Relaxed structures from a DFT study of interstitial S at the 1/2⟨110⟩ 60° dislocation in Pt (Fm-3m)

They can include metastable forms and reference structures, such as a clean host or a free molecule. Learned potentials proposed many of the starting structures, and made any amorphous part.

The defect in the dipole's cell (Pt630S), relaxed in PBEsol with the first 429 atoms held:
631
Lattice="42.2779 0 -0.6929 1.1936 27.1104 0.6847 0 0 8.3149" pbc="T T T"
Pt 24.826 0.915 -0.37
Pt 19.886 1.14 -0.294
Pt 26.504 3.087 -0.287
Pt 40.86 10.074 -0.264
Pt 42.398 12.442 -0.335
Pt 14.929 1.365 -0.198
Pt 28.166 5.28 -0.194
Pt 23.306 5.441 -0.23
Pt 25.012 7.633 -0.173
Pt 39.349 7.726 -0.17
Pt 36.134 9.88 -0.16
Pt 41.211 3.319 -0.053
Pt 37.839 5.403 -0.083
Pt 29.799 7.508 -0.136
Pt 34.577 7.553 -0.115
Pt 31.403 9.778 -0.118
Pt 26.667 9.852 -0.117
Pt 28.278 12.093 -0.078
Pt 23.578 12.271 -0.046
Pt 25.168 14.496 0.01
Pt 20.491 14.74 0.061
Pt 22.11 16.962 0.119
Pt 6.497 8.136 0.16
Pt 23.827 19.183 0.162
Pt 19.104 19.406 0.208
Pt 20.867 21.591 0.25
Pt 3.283 10.302 0.276
Pt 22.611 23.738 0.27
Pt 24.325 25.874 0.278
Pt 1.832 7.935 0.397
Pt 19.376 26.111 0.375
Pt 3.902 3.552 0.641
Pt 0.425 5.613 0.55
Pt 2.385 1.282 0.67
Pt 5.384 5.79 0.67
Pt 7.409 1.505 0.841
Pt 22.359 1.022 1.047
Pt 17.409 1.259 1.143
Pt 24.053 3.176 1.091
Pt 12.444 1.446 1.191
Pt 19.124 3.394 1.151
Pt 9.064 3.68 1.159
Pt 30.59 5.237 1.244
Pt 25.738 5.352 1.16
Pt 20.866 5.542 1.173
Pt 15.929 5.752 1.247
Pt 27.405 7.556 1.227
Pt 22.625 7.728 1.214
Pt 41.734 7.829 1.162
Pt 38.498 9.97 1.181
Pt 14.135 3.605 1.255
Pt 35.419 5.313 1.308
Pt 40.266 5.507 1.277
Pt 10.762 5.854 1.346
Pt 32.19 7.507 1.269
Pt 36.963 7.631 1.253
Pt 17.899 7.949 1.26
Pt 13.284 8.148 1.343
Pt 29.034 9.793 1.27
Pt 33.769 9.811 1.255
Pt 24.306 9.941 1.27
Pt 19.616 10.17 1.302
Pt 25.925 12.167 1.324
Pt 8.763 8.133 1.436
Pt 14.958 10.408 1.369
Pt 21.236 12.392 1.36
Pt 16.558 12.638 1.411
Pt 22.828 14.614 1.423
Pt 7.009 26.345 1.436
Pt 10.299 10.499 1.458
Pt 11.866 12.784 1.473
Pt 18.149 14.861 1.467
Pt 13.451 15.044 1.499
Pt 8.742 15.061 1.545
Pt 24.44 16.837 1.476
Pt 19.773 17.083 1.526
Pt 15.062 17.283 1.539
Pt 10.327 17.362 1.539
Pt 7.154 19.589 1.536
Pt 3.893 21.74 1.505
Pt 8.726 21.892 1.52
Pt 5.439 24.047 1.453
Pt 5.625 10.413 1.583
Pt 7.17 12.741 1.56
Pt 4.032 14.919 1.631
Pt 5.595 17.263 1.58
Pt 21.477 19.298 1.577
Pt 16.719 19.502 1.596
Pt 11.931 19.631 1.558
Pt 23.322 21.483 1.603
Pt 13.566 21.857 1.617
Pt 10.327 24.161 1.561
Pt 4.186 8.041 1.68
Pt 0.937 10.184 1.742
Pt 2.468 12.557 1.679
Pt 18.426 21.693 1.653
Pt 20.14 23.853 1.695
Pt 15.229 24.049 1.711
Pt 21.849 25.993 1.715
Pt 11.971 26.372 1.709
Pt 16.908 26.219 1.792
Pt 2.878 5.714 1.933
Pt 1.406 3.435 2.005
Pt 4.893 1.414 2.082
Pt 6.46 3.672 2.175
Pt 24.826 0.915 2.402
Pt 42.398 12.442 2.437
Pt 19.886 1.14 2.478
Pt 9.943 1.492 2.474
Pt 26.504 3.087 2.484
Pt 21.594 3.28 2.498
Pt 23.306 5.441 2.541
Pt 40.859 10.074 2.507
Pt 14.929 1.365 2.573
Pt 16.637 3.508 2.587
Pt 28.166 5.28 2.577
Pt 18.411 5.65 2.59
Pt 8.079 5.824 2.644
Pt 29.799 7.508 2.636
Pt 25.012 7.633 2.599
Pt 39.349 7.726 2.602
Pt 20.252 7.835 2.617
Pt 36.134 9.88 2.612
Pt 41.211 3.319 2.719
Pt 11.615 3.668 2.662
Pt 37.839 5.403 2.688
Pt 13.394 5.828 2.683
Pt 34.577 7.553 2.657
Pt 15.576 8.061 2.684
Pt 31.403 9.778 2.654
Pt 26.667 9.852 2.654
Pt 21.955 10.049 2.667
Pt 17.285 10.295 2.717
Pt 28.278 12.093 2.694
Pt 23.578 12.271 2.726
Pt 11.017 8.177 2.773
Pt 12.629 10.482 2.798
Pt 18.898 12.518 2.77
Pt 14.214 12.732 2.826
Pt 25.168 14.496 2.782
Pt 20.491 14.74 2.833
Pt 4.534 26.236 2.789
Pt 6.497 8.136 2.932
Pt 7.97 10.47 2.898
Pt 9.519 12.784 2.899
Pt 15.803 14.967 2.87
Pt 11.096 15.078 2.904
Pt 22.11 16.962 2.891
Pt 17.423 17.193 2.923
Pt 7.96 17.331 2.938
Pt 12.695 17.344 2.923
Pt 23.827 19.183 2.934
Pt 4.767 19.512 2.939
Pt 9.541 19.634 2.925
Pt 6.312 21.83 2.886
Pt 11.142 21.902 2.95
Pt 7.883 24.131 2.87
Pt 9.486 26.403 2.935
Pt 3.283 10.302 3.048
Pt 4.817 12.664 3.001
Pt 6.387 15.004 2.968
Pt 3.231 17.173 3.01
Pt 19.104 19.406 2.98
Pt 14.325 19.58 2.967
Pt 20.867 21.591 3.021
Pt 15.994 21.783 3.035
Pt 22.611 23.738 3.042
Pt 12.779 24.121 3.044
Pt 24.325 25.874 3.05
Pt 1.679 14.814 3.077
Pt 17.681 23.958 3.103
Pt 19.376 26.111 3.147
Pt 1.832 7.935 3.169
Pt 14.443 26.308 3.173
Pt 0.425 5.613 3.322
Pt 2.385 1.282 3.441
Pt 3.902 3.552 3.412
Pt 5.385 5.79 3.442
Pt 7.409 1.505 3.613
Pt 22.359 1.022 3.818
Pt 17.409 1.259 3.915
Pt 24.053 3.176 3.863
Pt 19.124 3.394 3.923
Pt 9.064 3.68 3.931
Pt 25.738 5.352 3.931
Pt 20.866 5.543 3.944
Pt 41.734 7.829 3.933
Pt 12.444 1.446 3.963
Pt 14.135 3.605 4.027
Pt 30.59 5.237 4.016
Pt 40.266 5.507 4.048
Pt 15.929 5.752 4.018
Pt 32.19 7.507 4.04
Pt 27.405 7.556 3.998
Pt 36.963 7.631 4.025
Pt 22.625 7.728 3.986
Pt 17.9 7.949 4.032
Pt 29.034 9.793 4.042
Pt 33.769 9.811 4.026
Pt 24.306 9.941 4.042
Pt 38.498 9.97 3.953
Pt 35.419 5.313 4.079
Pt 10.763 5.854 4.118
Pt 13.284 8.148 4.114
Pt 19.616 10.17 4.074
Pt 14.958 10.408 4.14
Pt 25.925 12.167 4.095
Pt 21.236 12.392 4.132
Pt 8.763 8.133 4.208
Pt 10.299 10.499 4.23
Pt 16.558 12.638 4.183
Pt 11.866 12.784 4.245
Pt 22.828 14.614 4.195
Pt 18.149 14.861 4.239
Pt 24.44 16.837 4.247
Pt 5.439 24.047 4.225
Pt 7.009 26.345 4.208
Pt 7.17 12.741 4.331
Pt 13.451 15.044 4.271
Pt 8.742 15.061 4.316
Pt 19.773 17.083 4.298
Pt 15.062 17.283 4.311
Pt 10.327 17.362 4.311
Pt 21.477 19.298 4.349
Pt 7.153 19.589 4.308
Pt 11.931 19.631 4.33
Pt 3.893 21.74 4.277
Pt 8.726 21.892 4.292
Pt 10.327 24.161 4.332
Pt 5.625 10.413 4.355
Pt 2.468 12.557 4.45
Pt 4.032 14.919 4.403
Pt 5.595 17.263 4.352
Pt 16.719 19.502 4.367
Pt 23.322 21.483 4.375
Pt 18.426 21.693 4.425
Pt 13.566 21.857 4.389
Pt 4.186 8.041 4.452
Pt 0.937 10.184 4.514
Pt 20.14 23.853 4.467
Pt 15.229 24.049 4.482
Pt 21.849 25.992 4.487
Pt 11.971 26.372 4.48
Pt 16.908 26.219 4.564
Pt 2.878 5.714 4.705
Pt 1.406 3.435 4.777
Pt 4.894 1.414 4.854
Pt 6.46 3.672 4.947
Pt 24.826 0.915 5.174
Pt 19.886 1.14 5.25
Pt 9.943 1.492 5.246
Pt 42.398 12.442 5.208
Pt 14.929 1.365 5.345
Pt 26.504 3.087 5.256
Pt 21.594 3.28 5.27
Pt 28.166 5.28 5.349
Pt 23.306 5.441 5.313
Pt 40.859 10.074 5.279
Pt 16.638 3.508 5.359
Pt 11.615 3.668 5.433
Pt 18.412 5.65 5.362
Pt 8.079 5.824 5.416
Pt 29.799 7.508 5.408
Pt 25.012 7.633 5.37
Pt 34.577 7.553 5.428
Pt 39.349 7.726 5.373
Pt 20.252 7.835 5.389
Pt 31.403 9.778 5.425
Pt 26.667 9.852 5.426
Pt 36.134 9.88 5.384
Pt 21.955 10.049 5.439
Pt 41.211 3.319 5.491
Pt 37.839 5.403 5.46
Pt 13.394 5.828 5.455
Pt 15.576 8.061 5.456
Pt 11.017 8.177 5.545
Pt 17.285 10.295 5.489
Pt 28.278 12.093 5.466
Pt 23.578 12.271 5.498
Pt 18.898 12.518 5.542
Pt 12.629 10.482 5.569
Pt 14.214 12.732 5.597
Pt 25.168 14.495 5.554
Pt 20.491 14.74 5.604
Pt 15.803 14.967 5.641
Pt 7.883 24.131 5.642
Pt 4.534 26.236 5.56
Pt 6.497 8.136 5.703
Pt 7.97 10.47 5.67
Pt 9.519 12.784 5.67
Pt 6.387 15.004 5.739
Pt 11.096 15.078 5.675
Pt 22.11 16.962 5.663
Pt 17.423 17.193 5.695
Pt 7.96 17.331 5.71
Pt 12.695 17.344 5.695
Pt 23.827 19.183 5.705
Pt 4.767 19.512 5.711
Pt 9.541 19.634 5.697
Pt 14.325 19.58 5.739
Pt 6.312 21.83 5.658
Pt 11.142 21.902 5.722
Pt 9.486 26.403 5.706
Pt 3.283 10.302 5.819
Pt 4.817 12.664 5.772
Pt 1.679 14.814 5.848
Pt 3.231 17.173 5.782
Pt 19.104 19.406 5.751
Pt 20.867 21.591 5.793
Pt 15.994 21.783 5.807
Pt 22.61 23.738 5.813
Pt 12.779 24.121 5.815
Pt 24.325 25.874 5.822
Pt 1.832 7.935 5.94
Pt 17.68 23.958 5.875
Pt 19.376 26.111 5.919
Pt 14.443 26.308 5.944
Pt 0.425 5.613 6.093
Pt 2.385 1.282 6.213
Pt 3.902 3.552 6.184
Pt 5.385 5.79 6.213
Pt 7.409 1.505 6.384
Pt 22.359 1.022 6.59
Pt 24.053 3.176 6.634
Pt 17.409 1.259 6.687
Pt 12.444 1.446 6.735
Pt 19.124 3.394 6.695
Pt 9.064 3.68 6.702
Pt 25.738 5.352 6.703
Pt 20.866 5.543 6.716
Pt 41.734 7.829 6.705
Pt 38.498 9.97 6.725
Pt 14.135 3.605 6.798
Pt 30.59 5.237 6.788
Pt 40.266 5.507 6.82
Pt 15.929 5.752 6.79
Pt 32.19 7.507 6.812
Pt 27.405 7.556 6.77
Pt 36.963 7.631 6.797
Pt 22.625 7.728 6.758
Pt 17.9 7.949 6.803
Pt 29.034 9.793 6.814
Pt 33.769 9.811 6.798
Pt 24.306 9.941 6.814
Pt 19.616 10.17 6.846
Pt 35.419 5.313 6.851
Pt 10.762 5.854 6.889
Pt 13.284 8.148 6.886
Pt 14.958 10.408 6.912
Pt 25.925 12.167 6.867
Pt 21.236 12.392 6.904
Pt 8.763 8.133 6.98
Pt 10.299 10.499 7.002
Pt 16.558 12.638 6.954
Pt 11.866 12.784 7.017
Pt 22.828 14.614 6.966
Pt 18.149 14.861 7.011
Pt 13.451 15.044 7.042
Pt 24.44 16.837 7.019
Pt 3.893 21.74 7.048
Pt 5.439 24.047 6.996
Pt 7.009 26.345 6.979
Pt 5.625 10.413 7.126
Pt 7.17 12.741 7.103
Pt 8.742 15.061 7.088
Pt 19.773 17.083 7.07
Pt 5.595 17.263 7.123
Pt 15.062 17.283 7.083
Pt 10.327 17.362 7.083
Pt 21.477 19.298 7.12
Pt 16.719 19.502 7.139
Pt 7.153 19.589 7.08
Pt 11.931 19.631 7.101
Pt 23.322 21.483 7.147
Pt 8.726 21.892 7.063
Pt 10.327 24.161 7.104
Pt 4.186 8.041 7.224
Pt 2.468 12.557 7.222
Pt 4.032 14.919 7.174
Pt 18.426 21.693 7.196
Pt 13.566 21.857 7.16
Pt 20.14 23.853 7.239
Pt 0.937 10.184 7.286
Pt 15.229 24.049 7.254
Pt 21.849 25.992 7.259
Pt 16.908 26.219 7.336
Pt 11.971 26.372 7.252
Pt 1.406 3.435 7.549
Pt 2.878 5.714 7.477
Pt 4.893 1.414 7.625
Pt 6.46 3.672 7.718
Pt 9.943 1.492 8.018
Pt 21.594 3.28 8.042
Pt 16.637 3.508 8.131
Pt 18.411 5.65 8.134
Pt 11.615 3.668 8.205
Pt 8.079 5.824 8.187
Pt 13.393 5.828 8.227
Pt 20.252 7.835 8.16
Pt 15.576 8.061 8.227
Pt 21.955 10.049 8.211
Pt 11.017 8.177 8.317
Pt 17.285 10.295 8.261
Pt 12.629 10.482 8.341
Pt 18.898 12.518 8.314
Pt 4.533 26.236 8.332
Pt 7.97 10.47 8.442
Pt 14.214 12.732 8.369
Pt 9.519 12.784 8.442
Pt 15.803 14.967 8.413
Pt 11.096 15.078 8.447
Pt 6.312 21.83 8.429
Pt 7.883 24.131 8.414
Pt 4.817 12.664 8.544
Pt 6.387 15.004 8.511
Pt 17.423 17.193 8.467
Pt 7.96 17.331 8.482
Pt 12.695 17.344 8.467
Pt 4.767 19.512 8.483
Pt 9.541 19.634 8.468
Pt 14.325 19.58 8.511
Pt 11.142 21.902 8.493
Pt 9.485 26.403 8.478
Pt 1.679 14.814 8.62
Pt 3.231 17.173 8.554
Pt 15.994 21.783 8.578
Pt 17.68 23.958 8.647
Pt 12.779 24.121 8.587
Pt 14.443 26.308 8.716
Pt 29.756 0.792 -0.311
Pt 31.407 2.988 -0.154
Pt 37.701 12.211 -0.205
Pt 39.266 14.574 -0.248
Pt 33.007 5.252 -0.1
Pt 32.987 12.069 -0.115
Pt 34.565 14.372 -0.123
Pt 36.128 16.683 -0.131
Pt 34.718 0.791 -0.037
Pt 39.678 1.033 0.007
Pt 36.293 3.094 -0.037
Pt 29.862 14.345 -0.043
Pt 31.437 16.62 -0.019
Pt 33.002 18.979 0.013
Pt 26.771 16.722 0.06
Pt 28.464 18.978 0.092
Pt 30.853 21.28 0.108
Pt 25.739 21.378 0.177
Pt 32.616 23.464 0.206
Pt 27.567 23.561 0.187
Pt 29.284 25.724 0.23
Pt 34.296 25.64 0.53
Pt 39.333 25.856 0.736
Pt 36.327 21.351 0.828
Pt 37.81 23.586 0.752
Pt 42.812 23.833 0.773
Pt 41.354 21.534 0.854
Pt 27.289 0.845 1.018
Pt 39.946 19.2 1.029
Pt 28.953 3.028 1.141
Pt 40.052 12.324 1.118
Pt 41.612 14.696 1.066
Pt 32.242 0.758 1.222
Pt 35.345 12.126 1.234
Pt 36.92 14.459 1.206
Pt 38.466 16.826 1.163
Pt 33.853 3.012 1.312
Pt 30.631 12.055 1.293
Pt 32.213 14.34 1.307
Pt 33.776 16.649 1.312
Pt 35.271 19.001 1.299
Pt 37.196 0.906 1.391
Pt 42.172 1.161 1.375
Pt 38.746 3.205 1.35
Pt 27.513 14.401 1.371
Pt 29.103 16.646 1.408
Pt 30.747 18.939 1.431
Pt 2.049 26.116 1.408
Pt 26.157 19.061 1.513
Pt 28.165 21.3 1.507
Pt 33.517 21.302 1.477
Pt 30.07 23.5 1.534
Pt 2.392 19.418 1.592
Pt 25.088 23.639 1.612
Pt 26.803 25.788 1.63
Pt 0.878 17.066 1.688
Pt 31.776 25.68 1.677
Pt 35.202 23.471 1.971
Pt 36.821 25.719 2.079
Pt 41.848 25.999 2.115
Pt 38.934 21.434 2.231
Pt 40.361 23.723 2.161
Pt 42.302 19.313 2.341
Pt 29.762 0.786 2.464
Pt 39.268 14.575 2.521
Pt 40.81 16.95 2.457
Pt 37.606 19.081 2.522
Pt 31.408 2.987 2.62
Pt 37.701 12.218 2.566
Pt 34.569 14.39 2.643
Pt 36.118 16.735 2.637
Pt 34.73 0.8 2.734
Pt 36.295 3.096 2.734
Pt 33.006 5.251 2.671
Pt 32.988 12.071 2.654
Pt 29.861 14.345 2.728
Pt 33.032 18.934 2.749
Pt 39.691 1.042 2.778
Pt 31.437 16.614 2.75
Pt 26.774 16.725 2.831
Pt 30.524 21.242 2.835
Pt 2.993 23.946 2.838
Pt 28.465 18.979 2.859
Pt 25.732 21.377 2.948
Pt 1.486 21.642 2.916
Pt 32.602 23.476 2.96
Pt 27.572 23.553 2.955
Pt 29.287 25.719 3.001
Pt 34.306 25.668 3.296
Pt 36.559 21.391 3.473
Pt 37.915 23.64 3.517
Pt 42.82 23.837 3.547
Pt 39.37 25.885 3.507
Pt 41.344 21.537 3.63
Pt 27.291 0.84 3.789
Pt 41.611 14.697 3.838
Pt 39.943 19.196 3.804
Pt 28.953 3.026 3.912
Pt 40.052 12.323 3.89
Pt 38.468 16.818 3.929
Pt 32.248 0.752 3.999
Pt 35.345 12.13 4.001
Pt 36.918 14.467 3.971
Pt 42.174 1.16 4.148
Pt 33.852 3.013 4.085
Pt 38.752 3.211 4.123
Pt 30.631 12.053 4.064
Pt 32.215 14.332 4.075
Pt 27.512 14.402 4.142
Pt 33.78 16.635 4.083
Pt 35.284 19.02 4.087
Pt 37.212 0.921 4.165
Pt 29.104 16.648 4.179
Pt 30.755 18.926 4.206
Pt 32.741 21.172 4.218
Pt 2.056 26.118 4.18
Pt 26.155 19.058 4.286
Pt 28.121 21.29 4.299
Pt 30.062 23.488 4.31
Pt 2.392 19.417 4.364
Pt 25.09 23.639 4.384
Pt 26.804 25.785 4.401
Pt 0.878 17.067 4.459
Pt 31.783 25.667 4.453
Pt 35.227 23.531 4.746
Pt 36.844 25.737 4.845
S 34.858 21.294 4.928
Pt 40.358 23.721 4.947
Pt 41.85 25.998 4.89
Pt 38.927 21.423 5.028
Pt 42.3 19.313 5.112
Pt 29.761 0.784 5.234
Pt 40.807 16.949 5.231
Pt 37.7 12.215 5.336
Pt 39.267 14.571 5.292
Pt 37.614 19.046 5.308
Pt 31.407 2.987 5.391
Pt 33.007 5.252 5.443
Pt 32.987 12.067 5.425
Pt 34.565 14.374 5.417
Pt 36.125 16.691 5.401
Pt 34.728 0.798 5.504
Pt 36.294 3.096 5.507
Pt 29.86 14.339 5.499
Pt 31.429 16.59 5.52
Pt 39.683 1.035 5.552
Pt 26.774 16.724 5.603
Pt 33.001 18.875 5.575
Pt 28.464 18.977 5.639
Pt 2.993 23.945 5.611
Pt 30.511 21.241 5.707
Pt 25.735 21.378 5.728
Pt 1.48 21.643 5.685
Pt 32.559 23.455 5.749
Pt 27.571 23.551 5.731
Pt 29.287 25.715 5.774
Pt 34.303 25.657 6.089
Pt 37.84 23.592 6.29
Pt 42.811 23.834 6.32
Pt 39.344 25.865 6.279
Pt 41.339 21.534 6.409
Pt 36.516 21.25 6.485
Pt 27.288 0.845 6.559
Pt 41.611 14.696 6.609
Pt 39.941 19.199 6.583
Pt 28.952 3.028 6.683
Pt 40.052 12.323 6.661
Pt 36.92 14.449 6.746
Pt 38.465 16.813 6.708
Pt 32.244 0.751 6.77
Pt 30.63 12.052 6.837
Pt 35.344 12.123 6.774
Pt 37.191 0.901 6.938
Pt 42.168 1.157 6.92
Pt 33.851 3.011 6.856
Pt 38.744 3.202 6.895
Pt 32.212 14.329 6.852
Pt 27.512 14.401 6.915
Pt 33.773 16.62 6.865
Pt 35.275 18.917 6.868
Pt 29.102 16.644 6.953
Pt 30.746 18.928 6.993
Pt 33.546 21.29 7.039
Pt 2.051 26.116 6.952
Pt 26.157 19.06 7.059
Pt 2.393 19.417 7.134
Pt 28.176 21.302 7.099
Pt 30.063 23.496 7.102
Pt 0.878 17.066 7.23
Pt 25.087 23.64 7.156
Pt 31.779 25.669 7.229
Pt 26.804 25.788 7.171
Pt 35.251 23.449 7.524
Pt 36.819 25.716 7.619
Pt 40.33 23.712 7.716
Pt 41.834 25.99 7.661
Pt 38.894 21.427 7.814
Pt 42.304 19.31 7.883
Pt 40.809 16.949 8.001
Pt 37.59 19.076 8.098
Pt 2.991 23.945 8.382
Pt 1.485 21.642 8.454
